{"compound": "H interstitial near the a-Al2O3/β-Ga2O3(-201) interface", "system": "0.2 Å into the β-Ga2O3 from interface 1, bonded to 1 O at charge +1, bonded to 3 Al at charge -1", "method": "HISS", "remark": "one site in one model; includes a wider rearrangement of the stack; not converged with the cell's size; the same calculation in HSE06 missed its lab check", "effective correlation energy U (charge 0) [eV]": -3.24}
{"compound": "Rh at the coincidence interface of Mo(001) with TiN(001)", "system": "one solute atom per 0.79 nm², matched at 8:9 surface cells, rotated by 45°, TiN strained by -0.7% and -0.7%", "method": "GGA-PBEsol", "remark": "the same calculation in r2SCAN missed its lab check; an idealized interface, with no sites tried inside the TiN", "Rice-Wang change in the work of separation per solute atom (negative if embrittling) (solute on the Mo fracture surface) [eV]": 0.88}